Computed values

With r²SCAN ΔSCF, we obtain for F on O's site in tetragonal SrTiO3 (space group I4/mcm) (charge +1, on the O site with 2 Ti at 1.96 Å and 4 Sr at 2.67 to 2.85 Å, atom: Sr with 11 O at 2.66 to 2.86 Å and 1 F at 2.67 Å, 2.7 Å from the defect) (remark: such values missed their lab check, which had only other elements) a ΔE_B(Sr 3d) relative to the perfect crystal of 0.12 eV, a Sr 3d initial-state CLS vs. defect-free bulk of 0.09 eV and a ΔE_B(Sr 3d) due to final-state effects (vs. the pristine host) of 0.03 eV.